First-principles data

We ran r2SCAN on Al2Au2AgSc (P-3m1, #164) and found that its L* is 80, its a* is 0.00, its b* is 6 and its C*_ab is 6.
We ran r2SCAN on Pd2Sc2Si3 (Cmcm, #63) and found that its L* is 76, its a* is 0.00, its b* is 3 and its C*_ab is 3.
We ran r2SCAN on Ga14AlSn (P4/mmm) and found that its L* is 97, its a* is 0.00, its b* is 0.00 and its C*_ab is 0.00.
When Rh2CuAl (Fm-3m) is calculated with r2SCAN, the L* is 79, the a* is 0.00, the b* is 2 and the C*_ab is 2.
When Th2Pt4BeSi3 (P-4m2) is calculated with r2SCAN, the L* is 72, the a* is 1, the b* is 0.00 and the C*_ab is 1.
When SnPt2Pd4 (C2/m, #12) is calculated with r2SCAN, the L* is 85, the a* is 0.00, the b* is 5 and the C*_ab is 5.
When CaBi (P63/mmc) is calculated with r²SCAN+rVV10, the L* is 68, the a* is 10, the b* is -4 and the C*_ab is 11.
When Al7CdBa2 (P-4m2, #115) is calculated with r2SCAN, the L* is 82, the a* is 0.00, the b* is -2 and the C*_ab is 2.
When Y2RhPd (P4/mmm) is calculated with r2SCAN, the L* is 74, the a* is 5, the b* is 13 and the C*_ab is 14.
When Al4PtCoY2 (Amm2, #38) is calculated with r2SCAN, the L* is 78, the a* is 1, the b* is 2 and the C*_ab is 2.
We ran r2SCAN on Rh4Sc5Y (P4/mmm, #123) and found that its L* is 74, its a* is 4, its b* is 12 and its C*_ab is 13.
When Bi2SbTe (R-3m, #166) is calculated with r²SCAN+rVV10, the L* is 96, the a* is 0.00, the b* is 0.00 and the C*_ab is 1.
When HfLa3N4 (Cmmm, #65) is calculated with r2SCAN, the L* is 53, the a* is -4, the b* is -4 and the C*_ab is 6.
We ran r2SCAN on AlSrSi (P-6m2, #187) and found that its L* is 67, its a* is -6, its b* is -4 and its C*_ab is 7.
We ran r2SCAN on Al2ZrHf (P4/mmm, #123) and found that its L* is 75, its a* is 1, its b* is 1 and its C*_ab is 1.
We ran r2SCAN on PdIr2V (Ama2, #40) and found that its L* is 86, its a* is -1, its b* is -2 and its C*_ab is 2.
When Pt6Mg5Sc (Cmmm, #65) is calculated with r2SCAN, the L* is 83, the a* is 2, the b* is 3 and the C*_ab is 4.
When Ga5ZnLa6 (Immm, #71) is calculated with r2SCAN, the L* is 83, the a* is -5, the b* is 1 and the C*_ab is 5.
When BiInSr2P (P21/m, #11) is calculated with r²SCAN+rVV10, the L* is 64, the a* is 5, the b* is -5 and the C*_ab is 7.
When ThOs2 (Fd-3m) is calculated with r2SCAN, the L* is 79, the a* is 7, the b* is -3 and the C*_ab is 7.
When YSc2Cu4Si4 (Immm) is calculated with r2SCAN, the L* is 76, the a* is 0.00, the b* is 1 and the C*_ab is 1.
When La3BaSe4 (Cmmm, #65) is calculated with r²SCAN+rVV10, the L* is 51, the a* is 1, the b* is 33 and the C*_ab is 33.
We ran r2SCAN on Zn4Y (I4/mmm, #139) and found that its L* is 76, its a* is 12, its b* is 8 and its C*_ab is 15.
When Zn2Pd3Sc2 (C2/m, #12) is calculated with r2SCAN, the L* is 75, the a* is 5, the b* is 12 and the C*_ab is 13.
We ran r2SCAN on Pd5ZnSb (P4/mmm) and found that its L* is 84, its a* is -1, its b* is 3 and its C*_ab is 4.
When InSn5 (Cmmm) is calculated with r2SCAN, the L* is 94, the a* is -1, the b* is -1 and the C*_ab is 1.
We ran r2SCAN on Mo2NbTa6 (C2/m, #12) and found that its L* is 77, its a* is 2, its b* is 1 and its C*_ab is 2.
We ran r2SCAN on Al5TiMg2 (I4/mmm, #139) and found that its L* is 83, its a* is 2, its b* is -1 and its C*_ab is 2.
When La3Ni4P4O2 (I4/mmm) is calculated with r2SCAN, the L* is 62, the a* is 7, the b* is -1 and the C*_ab is 7.
When Ta5P4 (I4/m, #87) is calculated with r2SCAN, the L* is 75, the a* is 1, the b* is 4 and the C*_ab is 5.
When ZnAuPdSr (R3m, #160) is calculated with r2SCAN, the L* is 80, the a* is 4, the b* is 10 and the C*_ab is 10.
When Al2Pt5Y (I4/mmm, #139) is calculated with r2SCAN, the L* is 77, the a* is 0.00, the b* is -2 and the C*_ab is 2.